Calculated properties

corundum V2O3 (R-3c) by r²SCAN+rVV10//rev-vdW-DF2 (remark: not checked against measurements; open d shells are described poorly without a U; a lower electronic state may exist) → Gibbs free energy of formation at 200 °C from solid V and O2 gas at 1 bar (harmonic approximation) -2.383 eV atom⁻¹, Gibbs free energy of formation at 300 °C from solid V and O2 gas at 1 bar (harmonic approximation) -2.323 eV atom⁻¹, Gibbs free energy of formation at 400 °C from solid V and O2 gas at 1 bar (harmonic approximation) -2.264 eV atom⁻¹
amorphous In-Ga-Zn oxide (In:Ga:Zn = 1:3:2), In atom (with a share of the trapped electrons; neighbours O at 2.10, 2.22, 2.30 and 2.49 Å; nearest metal Ga at 2.65 Å; 3.44 Å from the defect) at interstitial H (charge -1; as a hydroxyl; nearest metals Ga at 2.4 Å, Zn at 2.5 Å, Zn at 2.5 Å, Zn at 2.7 Å and Ga at 2.7 Å) by r2SCAN meta-GGA (remark: such values missed their lab check, which had only other elements; a learned potential made the glass; metals trap two of the electrons, and in HSE06 such forms are almost never as stable as charge +1; includes a lasting rearrangement of the glass; the sign means little, as η is near 1) → quadrupole coupling constant C_Q of ¹¹⁵In -468 MHz, quadrupolar asymmetry 0.92